Formula & Space group & Theory & Result \\
\hline
RuCuAl2 & P4/mmm & r2SCAN & enthalpy of formation -0.57 eV/atom \\
La$_2$CrO$_5$ & Pnma & r2SCAN+U & cell volume per atom 15.1 Å^3/atom \\